Simulation summary

At the DFT (LDA) level, a substitutional chlorine impurity at the tellurium site (Cl$_{\mathrm{Te}}$) (3-fold site) in In$_{3}$Te$_{4}$ (R$\bar{3}$m) (site fraction 1/16) (remark: doubtful: it includes the strain energy of another functional's geometry) shows a substitution energy E$_{sub}$ of -1.3 eV.
According to r²SCAN+D3(BJ)-ATM, a substitutional titanium impurity at the tin site (Ti$_{\mathrm{Sn}}$) in SnHfS$_{4}$ (C2/m) (site fraction 1/6) has a substitution energy E$_{sub}$ of -3.0 eV.
At the DFT-HSE06 level, HfPb$_{5}$BaO$_{8}$ (Immm) shows a mean separation ⟨d⟩ between lead and its 6 closest neighbors of 2.606 angstrom.
According to DFT-PBEsol, the (010) surface of LaYPt2 (Amm2) (7.6 Å film) has a work function φ of 3.2 eV.
At the DFT-HSE06 level, a substitutional sodium impurity at the silicon site (Na$_{\mathrm{Si}}$) in stishovite (silicon dioxide) (site fraction 1/16) (remark: doubtful) shows a substitution energy E$_{sub}$ of 13.4 eV.
At the r²SCAN+SOC level, the (010) surface of SrZn2Sn2 (P21/m) (4.5 Å film) shows a surface energy σ of 0.7 J/m^2.
According to DFT-r2SCAN, a (11$\bar{2}$0) slab of VCaB$_{4}$ (P6/mmm) (d$_{slab}$ = 4.5 Å) has a surface energy σ of 2.4 J/m^2.
At the DFT-r2SCAN level, Cu substituting for Pd (site 3 of 3) in Fe6CoPd3Ni2 (P4mm) (8.33% Cu) shows a density of electronic states g(E) within roughly 0.4 eV on either side of the Fermi level of 0.661 states/eV per atom, a spin polarization P close to the Fermi level of -61.09 %, a total spin magnetic moment of the cell of 89.94 μ_B and a largest local magnetic moment (spin contribution) of 3.212 μ_B.